Calculated properties

| compound | space group | case | functional | remark | result | observed |
|---|---|---|---|---|---|---|
| BaSnO3 | R-3 | (11-20) surface, 5.7 Å film | DFT (PBEsol) | - | EA 3.06 eV | BaSnO3 (Pm-3m): electron affinity = 3.91 eV |
| Nb₂Ru₂Au | #127 | - | SG4 | - | electronic density of states near the Fermi level (within about 0.4 eV) 0.669 states/eV per atom | - |
| In2Al5P3Sb4 | Cm | neutral Al-on-P antisite (next to 1 Al and 3 In), 42-atom cell | DFT (r2SCAN) | doubtful: the moment doesn't fit the electron count, so bands are partly filled on this k-mesh | net magnetic moment of the simulation cell (spin only) 0.889 Bohr magnetons; largest single-site spin moment (m_max) 0.146 Bohr magnetons | - |
| CsPrS₂ | #166 | (112̄0) surface, film 4.2 angstroms in thickness | TASK | - | magnetic moment 0.50 μB/atom | - |
| V2AgO6 | P-1 | (100) surface, 6.9 Å film | HISS | doubtful | largest single-site spin moment (m_max) 0.598 Bohr magnetons | - |
| Sr₂NiSi₃ | #189 | - | DFT (PBEsol) | - | electronic density of states near the Fermi level (within about 0.4 eV) 0.357 states/eV per atom | - |
| RhAl8 | I4/mmm | (101) surface, 10.7 Å film | HSEsol | - | work function Φ 4.27 eV | - |
| Mg2LaZn2 | I4/mmm | (100) surface, 6.5 Å film | DFT (PBEsol) | - | electronic density of states near the Fermi level (within about 0.2 eV) 0.907 states/eV per atom | - |
| Na2CrO4 | I-42m | - | DFT (r2SCAN) | - | electron effective mass 3.21 m_e | - |
| Ba₃Ta₂O₈ | #166 | titanium-on-tantalum substitution (Ti_Ta), 1/4 substitution | DFT (PBEsol) | - | net magnetic moment of the simulation cell (spin only) 1 Bohr magnetons; largest single-site spin moment (m_max) 0.273 Bohr magnetons | - |
| BaPd2Sb2 | P4/nmm | (100) surface, 7.1 Å film | HSE12s | - | electronic density of states near the Fermi level (within about 0.2 eV) 0.556 states/eV per atom | - |
| Hf₂TiSi₂ | #127 | neutral silicon-site vacancy (V_Si), 30-atom simulation cell | rev-vdW-DF2 | - | electronic density of states near the Fermi level (within about 0.4 eV) 0.879 states/eV per atom | - |
| LiLuS₂ | #166 | nitrogen-on-sulfur substitution (N_S), 1/14 substitution | DFT (r2SCAN) | - | a 3.786 angstrom; unit-cell parameter c 18.34 angstrom; avg. dopant–NN distance (6 neighbors) 2.642 angstrom; volume change per atom -2.176 % | - |
| HfSn₂S₂Se₄ | - | neutral selenium-site vacancy (V_Se) (next to 2 Hf and 1 Sn) in a sheet, 27-atom cell, μ_i = μ_i(pure element) | SCAN+rVV10 | doubtful: it includes the strain energy of another functional's geometry | defect formation enthalpy ΔH_f 1.74 eV | - |
| LiZrRhSn | #216 | - | DFT (LDA) | - | electron effective mass 2.88 m_e | - |
| ZrTaN3 | Pnma | (100) surface, 11.4 Å film | DFT (PBEsol) | - | surface energy 1.31 J/m2 | - |
| MoPt₂Si₃ | #26 | - | PBEsol+DMFT | - | long-time d-shell moment in the paramagnet (maximum over sites) 0.062 Bohr magnetons; largest instantaneous d-electron local moment 1.678 Bohr magnetons | - |
| Ni₆AgBi | #123 | - | hybrid DFT (HSE06) | doubtful | mean atomic volume 13.3 A^3/atom | - |
| LaIr2SnSb | P4/nmm | (100) surface, 4.4 Å film | DFT (PBEsol) | - | calculated band gap 0.00 eV | - |
| MgHgZn2S4 | I-42m | Sb substituting for S, 1 in 16 | DFT (r2SCAN) | doubtful | energy of substitution 2.95 eV | - |
| VSnS₃Te | #156 | neutral tin-site vacancy (v_Sn), 24-atom simulation cell | DFT (r2SCAN) | - | electronic density of states near the Fermi level (within about 0.4 eV) 0.496 states/eV per atom; spin polarisation near the Fermi level 69.98 %; net magnetic moment of the simulation cell (spin only) 1.02 Bohr magnetons; largest single-site spin moment (m_max) 1.366 Bohr magnetons | - |
| La₂Au₄ZnGa₃ | #115 | indium-on-gallium substitution (In_Ga) (5-fold site), 1/12 substitution | DFT (r2SCAN) | - | energy of substitution 0.25 eV | - |
| Pd₆SnTe₂ | #8 | gallium-on-tin substitution (Ga_Sn), 1/4 substitution | r²SCAN+SOC | doubtful: it includes the strain energy of another functional's geometry | energy of substitution -0.02 eV | - |
| Cd₄Sn₂Se₃S₅ | #6 | - | optPBE-vdW | doubtful: it includes the strain energy of another functional's geometry | E_f -0.55 eV atom⁻¹ | - |
| Al₄PAsSb₂ | #8 | (010) surface, film 6.2 angstroms in thickness | HSEsol | - | calculated E_g (direct) 0.737 eV | - |
| GaAlNP | #26 | (110) surface, film 15.2 angstroms in thickness | MACE-MPA-0 (machine-learned potential) | - | surface energy 0.69 J/m2 | - |
| RhAsP | #14 | (010) surface, film 11.8 angstroms in thickness | SCAN+rVV10 | doubtful: it includes the strain energy of another functional's geometry | surface energy 1.65 J/m2 | - |
| CeFe2P2 | I4/mmm | - | MACE-MPA-0 (machine-learned potential) | - | E_f -1.01 eV atom⁻¹ | - |
| Bi₂Se₂Te | #160 | two-dimensional structure, 2 ML | DFT (LDA) | doubtful | EA 4.75 eV | - |
| CsK₂Br₃ | #71 | - | PBEsol+D3(BJ) | - | electron effective mass 0.38 m_e | - |
| WN2 | Fd-3m | - | LC-ωPBE | - | calculated maximum gap around the Fermi energy 6.169 eV; calculated highest occupied to lowest unoccupied eigenvalue gap 6.169 eV | - |
| D022 TaAl3 | I4/mmm | Re substituting for Ta, 1 in 9 | OFR2 | - | electronic density of states near the Fermi level (within about 0.4 eV) 0.244 states/eV per atom | - |